Calculated properties

MgLuNO (space group #51) by DFT-r2SCAN → static relative permittivity 49.5
BaBO3 (space group P1), at 4.5 GPa by DFT-PBEsol → static relative permittivity 8.7
BaPdO3 (space group P63mc) by DFT-PBEsol → static relative permittivity 15.0
HfSn$_{2}$GeO$_{8}$ (space group #35) by DFT-PBEsol → static relative permittivity 16.0